With r²SCAN, we obtain for LiTl2LuF6 in Fm-3m an electronic permittivity by r2SCAN of 2.94.
With r²SCAN, we obtain for Li2B2O3F2 in Ccc2 an electronic permittivity by r2SCAN of 2.27.
With r²SCAN, we obtain for RbAlSe2 in I-42d, #122 an electronic permittivity by r2SCAN of 4.32.
With r²SCAN, we obtain for Na6OTe2 in P-3m1, #164 an electronic permittivity by r2SCAN of 4.33.
With r²SCAN, we obtain for PbSi2O6 in P-31m, #162 an electronic permittivity by r2SCAN of 4.42.
With r²SCAN, we obtain for Cs2SnI2Cl4 in I4/mmm, #139 an electronic permittivity by r2SCAN of 3.40.
With r²SCAN, we obtain for otavite (CdCO3) in R-3c an electronic permittivity by r2SCAN of 3.13.
Calculations on NaLiSiS3 in Pna21, #33 with r²SCAN yield an electronic permittivity by r2SCAN of 3.87.